Q: What does DFT (r2SCAN) give for Y4AlGe4 (C2/m)?
A: The bare intraband plasma frequency ħω_p is 2.91 eV, the smallest principal value of unscreened ħω_p is 2.52 eV, the lowest bulk plasmon energy is 15.20 eV, the absorptance averaged over the solar spectrum in the opaque limit is 50 %, the daylight transmission at 10 nm thickness is 23 % and the width of the energy range where the principal components of Re ε differ in sign is 0.00 eV.

Q: What does DFT (r2SCAN) give for Y4RuSe3 (Cmmm)?
A: The bare intraband plasma frequency ħω_p is 2.96 eV, the smallest principal value of unscreened ħω_p is 2.01 eV, the lowest bulk plasmon energy is 11.58 eV, the absorptance averaged over the solar spectrum in the opaque limit is 63 %, the daylight transmission at 10 nm thickness is 38 % and the width of the energy range where the principal components of Re ε differ in sign is 0.14 eV.